DFT results

[r²SCAN on r²SCAN+rVV10 geometries] pristine ruthenium (0001) substrate, intact adsorbed SiMe3(OMe), 0.99 nm⁻² coverage: work function with the adsorbate = 3.66 eV